## clean β-Ga2O3 (010) surface after reconstruction, recoil ejection of Ga from the surface, 15.52 eV recoil of an Ga lying 0.29 Å below the topmost atom (4 Ga-O bonds to the surface) at 25° to the outward normal, random open azimuth, 1.37 nm² supercell, 0 K, one trajectory
r²SCAN molecular dynamics results
maximum attractive force on the departing Ga atom: 5.66 eV/Å
upward displacement of the Ga atom at maximum force: 0.89 Å
outgoing angle θ_out measured from the normal as the Ga gets clear of the surface: 37 degrees
in-plane Ek of the Ga recoil as it escapes the surface: 1.31 eV
slab KE as Ga clears the surface: 1.46 eV
maximum displacement magnitude among slab atoms when the Ga recoil has just cleared the surface: 1.83 Å